First-principles data

GaN(0001), with three F for every four top Ga atoms, after replacing 1.0 N per nm² by 3 F each, 1.05 nm² slab cell
functional: HSE06//r2SCAN+rVV10
remark: a rebuilt layer, which a real surface needn't reach; the polar slab has an unscreened field
shift of the vacuum level from the unmodified surface (against the potential deep in the slab): -0.46 eV

(1-102)-oriented α-Al$_{2}$O$_{3}$ with 6.6 HF/nm² adsorbed on a previously adsorbate-free surface, 1.22 nm² slab cell
functional: r2SCAN+rVV10
shift of the vacuum level from the unmodified surface (against the potential deep in the slab): 2.04 eV

4H-SiC(000-1), with one H on each top C atom, after replacing 1.0 H per nm² by I, 0.98 nm² cell
functional: RPBE//r2SCAN+rVV10
remark: on the hexagonally stacked one of this polytype's two terraces; r2SCAN+rVV10 missed its lab check on level shifts
shift of the vacuum level from the unmodified surface (against the potential deep in the slab): 0.46 eV

initially bare rutile GeO2(110), after replacing 3.7 O per nm² by S, 1.07 nm² slab cell
functional: rev-vdW-DF2//r2SCAN+rVV10
remark: a rebuilt layer, which a real surface needn't reach; sensitive to the slab's thickness
shift of the vacuum level from the unmodified surface (against the potential deep in the slab): -0.22 eV

(001) surface of anatase TiO$_{2}$, initially clean, following adsorption of 10.9 HCl nm⁻², 1.28 nm² slab cell
functional: HSE06//r2SCAN+rVV10
remark: a rebuilt layer, which a real surface needn't reach; the starting surface has a lower form
shift of the vacuum level from the unmodified surface (against the potential deep in the slab): 1.34 eV

(0001) face of α-quartz (SiO$_{2}$), originally adsorbate-free and capped by Si-O-Si bridges, with 1.4 × 10¹⁴ O atoms/cm² each replaced by 2 Cl, 1.44 nm² slab cell
functional: rev-vdW-DF2//r2SCAN+rVV10
remark: a rebuilt layer, which a real surface needn't reach
shift of the vacuum level from the unmodified surface (against the potential deep in the slab): 0.00 eV

diamond(111), with one H on each top C atom, after replacing 13.7 H per nm² by Cl, 0.88 nm² slab cell
functional: HSE06//r2SCAN+rVV10
remark: r2SCAN+rVV10 missed its lab check on level shifts; this coverage is unstable against its neighbours, or a lower structure was missed
shift of the vacuum level from the unmodified surface (against the potential deep in the slab): 3.51 eV

a rearranged form of hydroxylated tetragonal SrTiO3(001), SrO-ended, with OH that bridge two Sr and lattice OH, after replacing 1.7 OH per nm² by Cl, 1.21 nm² cell
functional: r2SCAN+rVV10
shift of the vacuum level from the unmodified surface (against the potential deep in the slab): 1.41 eV

clean hexagonal La$_{2}$O$_{3}$(0001) surface after substitution of 3.3 O nm⁻² by 2 Cl each, 1.20 nm² slab cell
functional: RPBE//r2SCAN+rVV10
remark: a rebuilt layer, which a real surface needn't reach
shift of the vacuum level from the unmodified surface (against the potential deep in the slab): 1.68 eV

0.8 O per nm² adsorbed on fully Cl-capped Ge(111) (one Cl on every topmost Ge), 1.25 nm² slab cell
functional: RPBE//r2SCAN+rVV10
remark: a rebuilt layer, which a real surface needn't reach; r2SCAN+rVV10 missed its lab check on level shifts
shift of the vacuum level from the unmodified surface (against the potential deep in the slab): 0.06 eV